First-principles data

a-InGaZnO4 model prepared by cooling at 270 K/ps, In atom (bonded to 4 O; to 5 O without the defect; 3.67 Å from the defect) at an O vacancy (charge +2; the missing O was bonded to 1 In and 2 Ga; nearest metals Ga at 1.6 Å, Ga at 2.1 Å, In at 2.3 Å, In at 3.3 Å and Zn at 3.6 Å) by r2SCAN meta-GGA (remark: not checked against measurements; a learned potential made the glass; includes a lasting rearrangement of the glass; without the cell's charged background, about 0.2 eV higher per unit of positive charge; with the core hole its sign may differ) => initial-state indium 1s core-electron binding energy minus its mean value in the film without defects 0.80 eV, initial-state chemical shift of the In 1s XPS binding energy from the same atom's defect-free value 0.18 eV